Calculated properties

Interstitial Mn in zinc-blende SiGe (space group F-43m) (an ordered alloy, net spin 4 μB at charge +1 and 3 μB at charge 0) was studied in DD-r²SCAN (remark: the spin is unsure; such values missed their lab check), where its 0 K emission peak width (FWHM) for capture of a CBM electron by the +1 charge state equals 0.09 eV and its emission linewidth at 0 K for hole capture by the 0 charge state equals 0.08 eV.